PdLa₈Ge₂ in C2/m / DFT (r2SCAN) / mean atomic volume: 30.9 Å³/atom
Zn₄AuNi in C2/m / DFT (r2SCAN) / mean atomic volume: 13.7 Å³/atom
HoPr₂Na₃Se₆ in C2/m / r²SCAN+rVV10 / mean atomic volume: 26.5 Å³/atom
PbTlGeTe₃ in P2₁/m / r²SCAN+rVV10 / mean atomic volume: 33.6 Å³/atom
PtNi₇As₂ in I4/mmm / DFT (r2SCAN) / mean atomic volume: 12.6 Å³/atom
YTiAs2 in R-3m / DFT (r2SCAN) / mean atomic volume: 20.7 Å³/atom
TaCrB2 in Amm2 / DFT (r2SCAN) / mean atomic volume: 9.8 Å³/atom
Sr₈P₅Te in I-4 / r²SCAN+rVV10 / mean atomic volume: 29.1 Å³/atom
Ca7SeCl12 in R-3 / r²SCAN+rVV10 / mean atomic volume: 29.0 Å³/atom
C₁₀H₁₆Cl₅Cu₃N₄Se₂ in C2/c / r²SCAN+rVV10 / mean atomic volume: 12.1 Å³/atom
PtPdCa₄ in P4/mmm / DFT (r2SCAN) / mean atomic volume: 28.4 Å³/atom
BaMnAm2S5 in I4/mcm / DFT (r2SCAN) / mean atomic volume: 23.4 Å³/atom